DFT results

| formula | space group | theory | result |
|---|---|---|---|
| Ti6WCo5 | Cmmm | r2SCAN meta-GGA | site-projected magnetic moment of W 0.05 μ_B |
| NaHg₂MnCl₈ | P1̄, #2 | r²SCAN+U+rVV10 | site-projected magnetic moment of Mn 3.76 μ_B |
| Sr₆YMn(BO₃)₆ | P1̄, #2 | r²SCAN+U | site-projected magnetic moment of Mn 3.39 μ_B |
| Cd₂UF₈ | I4̄2m, #121 | r²SCAN+U | site-projected magnetic moment of U 1.65 μ_B |
| MnRhO₄ | I4₁md, #109 | r²SCAN+U | site-projected magnetic moment of Mn 2.63 μ_B; site-projected magnetic moment of Rh -0.46 μ_B |
| Sr8Ga2Ge | C2/m | r2SCAN meta-GGA | site-projected magnetic moment of Ga -0.07 μ_B; site-projected magnetic moment of Ge -0.11 μ_B |
| C14H12CuN2O8S2 | P-1 | r²SCAN+rVV10 | site-projected magnetic moment of N 0.04 μ_B; site-projected magnetic moment of Cu 0.71 μ_B |
| TiVF₆ | Fm3̄m, #225 | r²SCAN+U | site-projected magnetic moment of Ti 0.21 μ_B; site-projected magnetic moment of V 2.09 μ_B |
| Sr₅Ga₂As | I4/mcm, #140 | r2SCAN meta-GGA | site-projected magnetic moment of Ga 0.07 μ_B; site-projected magnetic moment of As 0.06 μ_B |
| Ca₅MnCl₁₂ | C2/m, #12 | r²SCAN+U+rVV10 | site-projected magnetic moment of Mn 4.53 μ_B |
| HfNi9Ga2 | P4/mmm | r2SCAN meta-GGA | site-projected magnetic moment of Hf -0.04 μ_B |
| Ba₄AsP₂ | I4̄2d, #122 | r²SCAN+rVV10 | site-projected magnetic moment of As 0.18 μ_B; site-projected magnetic moment of P 0.16 μ_B |